We ran DFT (LDA) on ZrSSe in R3m, rhombohedral (remark: doubtful) and found that its DOS near E_F (about ±0.2 eV) is 0.217 states/eV per atom.

We ran rSCAN on cadmium germanium nitride (CdGeN2) in P3m1, trigonal ((0001) in-plane biaxial strain of +2%) and found that its DOS near E_F (about ±0.2 eV) is 0.130 states/eV per atom.

When B4N3As in Pmm2, orthorhombic is calculated with DFT (LDA), the DOS near E_F (about ±0.2 eV) is 0.058 states/eV per atom.

We ran DFT-PBEsol on MnAuNiIn in F-43m, cubic (strained +2.25% in shear between [110] and [001]) and found that its DOS near E_F (about ±0.2 eV) is 0.569 states/eV per atom, its average v_F is 5.748 10⁵ m/s, its near-E_F spin polarization is -29.63 %, its largest local magnetic moment (spin contribution) is 3.685 Bohr magnetons, its ΔE vs. the undeformed cell is 1.293 meV atom⁻¹ and its shear stress τ is 1.179 GPa.